Calculations on the band of the antisymmetric W-C stretch of C bonded to O and three W (one mode per cell) at the reacting site after the step Ru(dmbd)(CO)3 → Ru(dmbd)(CO)2* + CO* (dmbd = 2,3-dimethylbutadiene) on clean (110) surface of tungsten (1.1 nm² cell) with r2SCAN+rVV10 (remark: the product may have lower forms) yield an average interatomic distance in the bonds that stretch of 2.076 Å, an interatomic force constant along the bond axis, from the Cartesian Hessian of 11.3 eV/Å² and a participation of the named motion in the band of 53 %.
With PBEsol, we obtain for the band of the Hf-O stretch of OH bonded to Hf and two La (mixed with the skeletal bend at La bonded to eight O; one mode per cell) at the reacting site after the step O-HfCl3* + H2O → O-HfCl2(OH)* + HCl (earlier: HfCl4 binds at O-H and loses Cl as HCl) on hexagonal La₂O₃(0001) hydroxylated to 10.0 OH groups per nm² (1.2 nm² cell) (remark: one of several forms of this termination; the product may have lower forms) an average interatomic distance in the bonds that stretch of 2.051 Å.
With rev-vdW-DF2, we obtain for the band of the C-H stretch of CH2 bonded to C and three Mo (the lower in wavenumber of 2 such; one mode per cell) at the reacting site after the step Et* → CH2=CH2* + H* (earlier: Et is adsorbed alone) on bare Mo(110) (1.1 nm² cell) (remark: the product may have lower forms) an average interatomic distance in the bonds that stretch of 1.154 Å.
Calculations on the band of the antisymmetric Si-O stretch of O bonded to two Si (one mode per cell) at the reacting site before the step O-SiMe3* + Si2Cl6 → O-Si(SiCl3)Cl2* + SiMe3Cl (earlier: SiMe3(NMe2) binds at O-H and loses NMe2 as HNMe2; SiCl3 = trichlorosilyl) on α-cristobalite SiO2(101) with 4.9 single silanols per nm² (1.6 nm² cell) with r2SCAN+rVV10 yield an average interatomic distance in the bonds that stretch of 1.626 Å and an interatomic force constant along the bond axis, from the Cartesian Hessian of 25.6 eV/Å².
With PBEsol, we obtain for the band of the Ru-O stretch of O bonded to four Ru (one mode per cell) at the reacting site after the step RuCp2 → Ru(C5H5)* + C5H5* on Ru(0001), with a quarter layer of O in hcp hollows (2×2) (1.0 nm² cell) (remark: the product may have lower forms) an average interatomic distance in the bonds that stretch of 2.039 Å.
With rev-vdW-DF2, we obtain for the band of the symmetric Hf-F stretch of F bonded to two Hf (mixed with the Hf-F stretch of F bonded to Hf and Mo; one mode per cell) at the reacting site after the step MoF6 → MoF5* + F* on bare monoclinic HfO2(-111) (1.3 nm² cell) (remark: other bonds also changed, which the equation doesn't show; the product may have lower forms) an average interatomic distance in the bonds that stretch of 2.132 Å.
Calculations on the band of the O-H stretch of hydrogen-bonded OH bonded to two Al (the lower in wavenumber of 2 such; one mode per cell) at the reacting site after the step O-H* + HfCl4 → O-HfCl3* + HCl on a-Al₂O₃ (7.2 OH/nm²) (1.1 nm² cell) with PBEsol (remark: one small patch, and a learned potential made the glass; other bonds also changed, which the equation doesn't show; the product may have lower forms) yield an average interatomic distance in the bonds that stretch of 1.043 Å.
Calculations on the band of the N-H stretch of NH bonded to two Si (one mode per cell) at the reacting site before the step N-HfCl(NH2)2* + NH3 → N-Hf(NH2)3* + HCl (earlier: HfCl4 binds at N-H and loses Cl as HCl, then NH3 replaces the grafted group's Cl with NH2, releasing HCl (twice)) on β-Si3N4(0001) with 6.0 NH2 and 6.0 NH per nm² (1.5 nm² cell) with PBEsol yield an average interatomic distance in the bonds that stretch of 1.031 Å.